First-principles data

- V2N (P-31m), Fe migration by the vacancy mechanism, on V's site, paired with a vacancy of V: r2SCAN meta-GGA (remark: not checked against measurements; activation energies built on it missed their lab check) migration barrier within the (001) plane 2.54 eV, upper bound on the barrier to 3D long-range migration, E_m 2.67 eV, maximum saddle-point energy of the dopant-moving jumps, with the lowest dopant–vacancy pair as zero 1.61 eV
- gaseous Si(NMe2)4, name: tetrakis(dimethylamino)silane: binary-encounter-Bethe (BEB) theory on G0W0 levels//ωB97X-D3(BJ) (remark: not checked against measurements) 8 eV total electron ionisation (EI) cross-section 0.00203 Å², 10 eV total electron ionisation (EI) cross-section 1.11 Å², 12 eV total electron ionisation (EI) cross-section 2.44 Å², 15 eV total electron ionisation (EI) cross-section 5.89 Å², 20 eV total electron ionisation (EI) cross-section 14.3 Å², 30 eV total electron ionisation (EI) cross-section 26.5 Å²
- otherwise clean GaAs(110) under +3.0% in-plane strain, reaction H* + H* → H2(g) (recombinative desorption) at two bonded surface atoms (Ga-H and As-H), periodic surface cell, 1.44 nm²: r2SCAN+rVV10 (remark: not checked against measurements) energy change of reaction, final state = separated products 0.21 eV, surface reaction energy excluding product desorption 0.13 eV, desorption energy of the volatile product 0.08 eV
- reaction in which OH⁻ cleaves the Nb–N bond of NbO(OH)₂-NHNbO(OH)₂, a model fragment of an oxidised niobium nitride surface, in an aqueous medium, reactants plus 3 explicit H2O, etchant conc. 1 M, hydrolysis route: PBE0-D3(BJ)/SMD//B3LYP-D4 (remark: this method missed its lab check; the metal has fewer neighbors than in many solids, so may react far more easily than its film; the metal may hold too few waters; ωB97M-V's barriers on metals are below measured ones; forms with a further bridge, which can be much lower, were left out) maximum Gibbs energy rise from the reactants or any minimum to a later transition state at 25 °C 30.6 kJ mol⁻¹, lg(k/s⁻¹) per bond from Eyring theory at 25 °C and c(etchant) = 1 mol/L 7.4
- a single Co adatom on Mo(211): r2SCAN+rVV10 (remark: functionals disagree on its spin; the slab's magnetism may be an artefact) nearest-neighbor Mo distance at the lowest-energy site 2.39 Å, z_ad − z_top(clean) at the lowest-energy site 1.11 Å, Bader charge q in the most favorable site -0.27 e, adatom local spin magnetic moment, magnitude, by Hirshfeld analysis at the energetically most favorable site 1.96 Bohr magnetons
- Al₇GaN₈ (Cm, No. 8), Pdᵢ, ordered alloy, elemental reference states for all atomic chemical potentials: r2SCAN with HSE06 band edges (remark: a lower state may be missing; not converged with the cell's size; not checked against measurements) formation energy with the Fermi level at midgap 7.08 eV, q minimizing the formation energy E_f(q) at E_F = E_g/2 above the VBM 0.00 e
- c-BN, Be(B)-Be(B) pair, charge -1, spin 1/2, about C2v symmetry, nucleus: B with 4 N at 1.55 to 1.58 Å, 3.96 Å from the atom with the most spin, mean of 2 alike: PBEsol on HSE06 geometries isotropic component of the boron-11 hyperfine interaction -0.91 MHz, ¹¹B anisotropic hyperfine constant b (A∥ = a + 2b) 1.30 MHz, ¹¹B nuclear quadrupole coupling eQV_zz/h -0.31 MHz, ∫(ρ↑ − ρ↓) dV over the atom's Voronoi cell 0.006 electrons
- gaseous Rh(CH3C(O)O)Cl2: ωB97X-D3(BJ) dipole moment 4.73 D
- wurtzite AlN (P63mc), Li on Al's site next to Y on Al's site, charge -1, spin 1/2, about Cs symmetry, nucleus: N with 3 Al at 1.82 to 1.84 Å and 1 Li at 1.95 Å, 3.08 Å from the atom with the most spin, mean of 2 alike: r2SCAN on HSE06 geometries (remark: in a test radical the isotropic part was over 25% off the all-electron value) ¹⁴N isotropic hyperfine coupling constant 7.63 MHz, ¹⁴N anisotropic hyperfine constant b (A∥ = a + 2b) 4.25 MHz
- CW (P6̄m2, No. 187), one extra Ge atom, kick-out configuration on an C site: r2SCAN meta-GGA net Bader charge of germanium -0.17 e, local magnetic moment on Ge 0 Bohr magnetons, defect relaxation volume 15.4 Å^3, minimum Ge-C distance 1.99 Å, minimum Ge-W distance 2.28 Å
- gas-phase reaction WBr₅ + CH₃OH → W(CH₃O)Br₄ + HBr: transition-state theory with Eckart tunneling on r2SCAN-D4//ωB97X-D3(BJ) (remark: the same calculation in ωB97M-V missed its lab check on rates; strong spin-orbit coupling is left out) log10 k at 100 °C (high-pressure limit, k in cm³ molecule⁻¹ s⁻¹) -13.1, log10 k at 200 °C (high-pressure limit, k in cm³ molecule⁻¹ s⁻¹) -13.4, log10 k at 300 °C (high-pressure limit, k in cm³ molecule⁻¹ s⁻¹) -13.6, log10 k at 400 °C (high-pressure limit, k in cm³ molecule⁻¹ s⁻¹) -13.7
- gas-phase reaction WCl₄F + HF → WCl₃F₂ + HCl: ωB97X-D3(BJ) W–Cl interatomic distance for the bond that reacts in the first reactant 2.23 Å, W-Cl Mayer BO (reacting bond, reactant 1) 1.25, Hirshfeld partial charge on the W atom of the first reactant 0.61 e, d(H–F) of the reacting bond in the second reactant 0.93 Å, MBO of the reacting H–F bond in reactant 2 0.97
- Nb3Al (Pm-3n), free-standing 1.01 nm thick (110) film, 11 atomic layers, both faces Nb-terminated and cut 0.92 Å above the next Al layer: RPBE on rescaled r2SCAN geometries (remark: functionals differ widely on its moments) largest atomic moment, m_max 0.00 Bohr magnetons
- O at the Σ5 (310)[001] symmetric tilt grain boundary in fcc Al, 0.99 solute atoms per nm²: RPBE (remark: the same calculation in r2SCAN missed its lab check) segregation energy at the most stable site, relative to the most stable site in bulk Al (negative = bound) -0.13 eV
- amorphous In-Ga-Zn oxide (In:Ga:Zn = 2:3:1), O atom (bonded to 1 In, 2 Ga and 1 Zn; 2.55 Å from the defect) at an O vacancy (charge 0; the missing O was bonded to 1 In and 2 Ga; nearest metals Ga at 1.5 Å, In at 1.9 Å, Ga at 2.4 Å, Ga at 3.3 Å and Ga at 3.7 Å): HSE06 on r2SCAN geometries (remark: such values missed their lab check; a learned potential made the glass) ¹⁷O C_Q -2.15 MHz
- single Si adatom on Si(100)-(2×1), with one H on each dimer atom: rev-vdW-DF2 (remark: the same calculation in r2SCAN+rVV10 missed its lab check on barriers; a lower route may have been missed; the adatom is metastable, as it's lower once it enters or rearranges the surface; it may sink or react before it hops; it has partly or wholly broken a bond of the surface) E_a for hopping along the fast-diffusion direction 1.123 eV, hopping diffusion barrier along the second easiest direction 1.161 eV
- amorphous oxide of In and Ga in the atomic ratio 1:2, O atom (bonded to 3 In; to 4 In without the defect; 3.59 Å from the defect) at an O vacancy (charge 0; the missing O was bonded to 1 In and 2 Ga; nearest metals In at 1.7 Å, Ga at 1.8 Å, Ga at 2.8 Å, Ga at 3.1 Å and In at 3.3 Å): LAK on r2SCAN geometries (remark: such values missed their lab check; a learned potential made the glass; includes a lasting rearrangement of the glass) ¹⁷O C_Q 4.11 MHz
- (111) CdF₂, ligand transfer F* + SiHCl(CH3)2 → Cl* + SiHF(CH3)2, which hands Cl to a top Cd atom (originally bonded to 7 F), 1.50 nm^2 surface supercell: RPBE//r2SCAN+rVV10 (remark: r2SCAN+rVV10 missed its lab check on barriers; a more strongly bound state lies off this path) E_a,overall (largest rise from any state to a later one, incl. desorption) 0.93 eV
- NH₂/NH-terminated β-Si₃N₄(0001) (6.0 and 6.0 nm⁻², respectively), reaction N-H* + SiH3Me → N-SiH2Me* + H2 (first ligand exchange), slab area 1.50 nm² per cell: r2SCAN+rVV10 (remark: this method missed its lab check on barriers) E_a (from the adsorbed state) 1.46 eV, ΔE‡ relative to separated reactants 1.16 eV, reverse barrier from the adsorbed products 1.85 eV, overall ΔE‡ including the desorption step (greatest rise from any state to any that follows it) 1.46 eV
- rutile SnO2 (P42/mnm), Tc on Sn's site, charge 0, spin 3/2, about D2h symmetry, nucleus: O with 1 Tc at 2.03 Å and 2 Sn at 2.07 Å, 2.03 Å from the atom with the most spin, mean of 2 alike: PBEsol on HSE06 geometries isotropic hyperfine interaction with the oxygen-17 nucleus 1.56 MHz, axial component of the ¹⁷O hyperfine tensor, (A∥ − A_iso)/2 -2.74 MHz, nuclear quadrupole coupling constant of ¹⁷O 6.13 MHz, ∫(ρ↑ − ρ↓) dV over the atom's Voronoi cell 0.086 electrons
- clean amorphous HfO₂ surface, surface Hf atom (bonded to 6 O, and to O of the adsorbate; 2.0 Å below the adsorbate-free surface's top heavy atom) beside reacted acetylacetone (enol) (split into C5H7O2 (on Hf) and H (on O)), θ = 0.84 nm⁻²: r2SCAN+rVV10 (remark: one small patch, and a learned potential made the glass; other products may be lower) min. Hf-O bond distance 2.00 Å, largest bond length d(Hf–O) 2.61 Å, hafnium–oxygen bond distance to the adsorbate 2.15 Å
- amorphous oxide of In and Zn in the atomic ratio 2:1, O atom (bonded to 3 In and 1 Zn; 3.90 Å from the defect) at interstitial H (charge +1; as a hydroxyl; nearest metals In at 2.7 Å, In at 2.8 Å, Zn at 2.8 Å, In at 2.9 Å and In at 3.1 Å): r2SCAN meta-GGA (remark: not checked against measurements; a learned potential made the glass; without the cell's charged background, about 0.2 eV higher per unit of positive charge; with the core hole its sign may differ) O 1s binding energy shift without final-state effects, relative to the O average in the defect-free film 0.15 eV, initial-state chemical shift of the O 1s XPS binding energy from the same atom's defect-free value -0.01 eV
- fluorinated silicate glass (SiOF) containing 7 at.% F (Si₃₆F₈O₆₈ cell), reaction Si-O + HBr → Si-Br + H-O of one molecule with one Si-O bond, for one 1.62 Å bond between the attacked Si (bound to 1 F, 3 O) and the leaving O (bound to 2 Si, bond angle 133°), selected for a low-energy transition state: r2SCAN on r2SCAN+rVV10 geometries (remark: barely checked against measurements; the glass is a bond-switching model; probably about 0.2 eV too low, to judge by coupled cluster on molecules) saddle-point energy (isolated molecule + pristine glass taken as zero) 1.27 eV, energy barrier relative to the most stable pre-reaction complex at the bond 1.34 eV
- c-In₂O₃, Sn(In)-Mg(In) pair, charge +1, spin 1/2, on the In site with 6 O at a mean 2.18 Å and the In site with 6 O at a mean 2.19 Å, about C1 symmetry, nucleus: Sn with 6 O at 2.06 to 2.10 Å, part of the defect, 5.13 Å from the atom with the most spin: r2SCAN on HSE06 geometries (remark: the isotropic part lacks core polarization) isotropic component of the tin-119 hyperfine tensor 5.61 MHz, axial component b of the tin-119 hyperfine tensor (A∥ = A_iso + 2b) -0.29 MHz
- NTa (P6̄m2, No. 187), Feᵢ: r2SCAN meta-GGA (remark: not checked against measurements) Fe defect formation energy (reference: elemental bulk Fe) 7.51 eV
- initially bare Rh(100), after adsorbing 20.9 Cl per nm², 1.15 nm² cell: r2SCAN+rVV10 (remark: a rebuilt layer, which a real surface needn't reach; its electronic state is in doubt; r2SCAN+rVV10's magnetism here may be an artefact; this method missed its lab check on level shifts) φ 7.20 eV, work function change relative to the unmodified surface 1.99 eV
- bare (0001) surface of hexagonal La₂O₃, etch step *LaF + HF(g) → *LaF-F + H (on 1 O) (HF splitting its H-F bond; once the site has reacted with 1 HF), supercell cross-section 1.20 nm²: HSE06-D3(BJ)//r2SCAN+rVV10 theoretical E_gap (thin slab, incl. surface states, before reaction) 5.13 eV, highest occupied level of the slab relative to the vacuum level before reaction -6.24 eV, lowest unoccupied orbital energy of the initial slab on the absolute vacuum scale -1.11 eV, theoretical electronic band gap of the product-adsorbed thin slab, with surface states included 5.26 eV
- Ru (P6₃/mmc, No. 194), decohesion at a (0001) layer of tellurium atoms substituting for ruthenium, 1 Te per 4 primitive in-plane unit cells (planar density 3.95 × 10¹⁴ cm⁻²), electrically neutral cell, fracture plane between layers initially 2.13 Å apart: r2SCAN meta-GGA unrelaxed separation energy at an opening displacement of 0.25 Å 0.375 J/m2, unrelaxed separation energy at an opening displacement of 0.45 Å 0.932 J/m2, unrelaxed separation energy at an opening displacement of 0.5 Å 1.079 J/m2, unrelaxed separation energy at an opening displacement of 0.65 Å 1.517 J/m2, unrelaxed separation energy at an opening displacement of 0.9 Å 2.185 J/m2, unrelaxed separation energy at an opening displacement of 1.4 Å 3.169 J/m2
- one Sb adatom at the triangular-microfaceted B step of the Pt(111) surface: transition-state theory on RPBE with PBEsol's prefactor (remark: the same calculation in r2SCAN+rVV10 missed its lab check on barriers; the program warned about an electronic state) hopping rate per path for step descent at 25 °C 250 s⁻¹, hopping rate per path for step descent at 100 °C 25000 s⁻¹, hopping rate per path for step descent at 250 °C 4.7e+06 s⁻¹, hopping rate per path for step descent at 400 °C 8.6e+07 s⁻¹
- Mo(NH₃)(PF₃)₂* → Mo(PF₃)₂* + NH₃* on the Mo/N-terminated β-Mo₂N(001) surface: rev-vdW-DF2 (remark: this method missed its lab check) intrinsic activation energy of the surface step, from the adsorbed reactant 0.73 eV
- AlGaSb₂ (P4̄m2, No. 115), Ta(Al), ordered alloy, elemental reference states for all atomic chemical potentials: HSE06 hybrid DFT (remark: a hybrid suits this metal reservoir poorly; not checked against measurements) formation energy with the Fermi level at midgap 2.90 eV, q minimizing the formation energy E_f(q) at E_F = E_g/2 above the VBM 0.00 e, formation energy in the +1 charge state with the Fermi level at the valence band maximum 2.69 eV, formation energy in the 0 charge state with the Fermi level at the valence band maximum 2.90 eV
- SiOₓ (amorphous, x = 1.75, cell formula Si₄₀O₇₀), reaction Si-O + H2 → Si-H + H-O of one molecule with one Si-O bond, at a typical Si–O–Si linkage of 125°, breaking bond 1.62 Å, target Si bonded to 4 O, leaving O to 2 Si: PBE0-D3(BJ) on r2SCAN+rVV10 geometries (remark: the glass is a bond-switching model) theoretical band gap at Γ of the host cell before the molecule is added 6.75 eV, theoretical zone-center band gap of the supercell with the intact molecule next to the reaction site 6.73 eV, theoretical supercell bandgap at the Γ point in the transition state 6.66 eV, theoretical Γ-point electronic gap of the cell in the reaction's final state 6.69 eV